bismuth sulfochloride in #62
functional: DD-RSH-CAM with spin-orbit coupling
calculated difference between the lowest direct and fundamental band gaps (E_dir − E_g) in DD-RSH-CAM: 0.14 eV

zinc sulfide Zn6S5 in #119
functional: DD-RSH-CAM with spin-orbit coupling
calculated difference between the lowest direct and fundamental band gaps (E_dir − E_g) in DD-RSH-CAM: 0.11 eV

sodium alanate in #88
functional: DD-RSH-CAM
calculated difference between the lowest direct and fundamental band gaps (E_dir − E_g) in DD-RSH-CAM: 0.16 eV

Tl2Zn3S4 in P-4m2
functional: DD-RSH-CAM with spin-orbit coupling
calculated difference between the lowest direct and fundamental band gaps (E_dir − E_g) in DD-RSH-CAM: 0.42 eV

zinc sulfide Zn4S3 in #215
functional: DD-RSH-CAM with spin-orbit coupling
calculated difference between the lowest direct and fundamental band gaps (E_dir − E_g) in DD-RSH-CAM: 0.00 eV

CdCl2 in R-3m
functional: DD-RSH-CAM with spin-orbit coupling
calculated difference between the lowest direct and fundamental band gaps (E_dir − E_g) in DD-RSH-CAM: 0.16 eV

body-centered cubic silver phosphate
functional: DD-RSH-CAM with spin-orbit coupling
calculated difference between the lowest direct and fundamental band gaps (E_dir − E_g) in DD-RSH-CAM: 0.14 eV

lead magnesium iodide PbMgI4 in #10
functional: DD-RSH-CAM with spin-orbit coupling
calculated difference between the lowest direct and fundamental band gaps (E_dir − E_g) in DD-RSH-CAM: 0.26 eV